crystal  system  method  remark  ΔE$_{TS}$ (vs. separated reactants) [eV]  activation barrier relative to the adsorbed state [eV]  ΔE$_{rxn}$ (separated reactants → adsorbed products) [eV]  net reaction energy with reactants and products at infinite separation [eV]
amorphous SiO$_{2}$ surface with an OH density of 4.1 nm⁻²  reaction [C4H7O2]* + MoCl5 → Cl* + [C4H7O2]MoCl4 at a full inhibitor layer of butanoic acid (bound by nPrCOOH + OH* → C4H7O2* + H2O; 3.4 per nm²), less one molecule per cell,, in-plane cell area 1.45 nm²  optB88-vdW//r2SCAN+rVV10  not checked against measurements; one patch of a glass that a learned potential made; the slab has a lower form  0.47  1.80  -1.00  0.32